SnMgAsP [I212121, no. 24] | DFT (LDA) | formation enthalpy -0.28 eV/atom
Au4Hf [I4/m, no. 87] | BEEF-vdW | density of states within about 0.2 eV of the Fermi energy 0.299 states/eV per atom
Be2Nb [P6/mmm] | DFT-PBEsol | formation enthalpy -0.17 eV/atom; vs experiment: Be2Nb (Fd-3m): formation enthalpy = -61.09 kJ/mol (298.15 K)
GaInCdTe2S2 [P1, no. 1], constrained to the ZnInGaTe2S2 lattice | DFT-HSE06 | calculated minimum direct energy gap 1.879 eV
B4PAsSb2 [R3m, no. 160], uniaxial strain ∥ [11-20]: -0.5% | DFT-r2SCAN | average volume per atom 15.3 Å³ per atom
BiLaNa2Te3S [Pm, no. 6] | DFT (LDA) | formation enthalpy -1.04 eV/atom
Ga2CuIr2VTi2 [P-4m2, no. 115] | MGGAC | density of states within about 0.2 eV of the Fermi energy 0.219 states/eV per atom | spin polarisation near the Fermi level 32.10 % | largest local magnetic moment (spin contribution) 2.109 μ_B
HgZnSe2 [Pmc21] | r²SCAN+SOC | formation enthalpy -0.55 eV/atom
BaB2ZrS3O3 [P1, no. 1] | DFT-r2SCAN | cell length a 5.553 Å | lattice parameter b 5.626 Å | cell parameter along the c axis 7.184 Å | ρ 3.669 g/cc | average nearest-neighbor distance 1.724 Å
Mo2WNb [P4/mmm, no. 123] | OFR2 | calculated energy band gap 0.00 eV
MoLi2NaF6 [R-3, no. 148], uniaxial strain ∥ [0001]: +3% | DFT-HSE06 | lowest zone-center optical phonon frequency (negative if imaginary) 98.30 cm-1
ZnIr2Mg3Si2 [P3m1, no. 156] | DFT-PBEsol | density of states within about 0.2 eV of the Fermi energy 0.206 states/eV per atom | isotropic shear modulus μ (Hill approximation) 75.19 GPa | Young's modulus (Voigt–Reuss–Hill average) 188.2 GPa | elastic tensor component C11 281.3 GPa | elastic tensor component C12 133.6 GPa | elastic tensor component C13 49.06 GPa